monoclinic ZrGaScZnN4 (Pc, #7) / HSE06 / theoretical E_gap 3.90 eV
ZnGa2S4 (P-1) / r2SCAN / theoretical E_gap 2.37 eV
orthorhombic Nb4Si (Cmcm, #63) / r2SCAN / theoretical E_gap 0.00 eV
triclinic NbInS4 (P1, #1), without spin polarization / r2SCAN+rVV10 / theoretical E_gap 0.00 eV
tetragonal Fe2HfMgSi2H2 (P4mm, #99) / PBEsol / theoretical E_gap 0.00 eV
trigonal C3HBN (P-3m1, #164) / HSE06 / theoretical E_gap 0.06 eV
orthorhombic Ni3Ti3As (Pmm2, #25), without spin polarization / r2SCAN / theoretical E_gap 0.00 eV
hexagonal ordered Rb0.5K0.5S (P-62m, #189) / HSE06 / theoretical E_gap 2.66 eV